Simulation summary

formula; space group; case; theory; result
IrCu; P-6m2; (11-20) surface, 5.3 Å film; GGA-PBEsol; calculated Eg 0.00 eV
WSSe; Cm, no. 8; -; r²SCAN+D3(BJ); cell volume per atom 19.3 Å³ per atom
SrBaO₂; -; film with its surfaces parallel to the (11-20) planes, film thickness ~8 Å, {110}-oriented with respect to the parent cubic axes, Mg in place of the outermost Ba; HSE06@PBE; calculated smallest valence-to-conduction band gap at the same k-point 3.076 eV
TiSi (titanium monosilicide); Cmmm, no. 65; (100) face, 9.0 Å slab; LDA; work function φ 4.08 eV